Computed values

* WCo₃ intermetallic (I4/mmm, #139): r2SCAN meta-GGA E_f 0.14 eV atom⁻¹
* SrPt₂In₇ intermetallic (I4/mmm, #139): r2SCAN meta-GGA E_f -0.46 eV atom⁻¹
* Na₂BeGe₂O₆ (Fdd2, #43): r2SCAN meta-GGA E_f -2.12 eV atom⁻¹
* CsRhF6 (R-3): r2SCAN meta-GGA E_f -2.09 eV atom⁻¹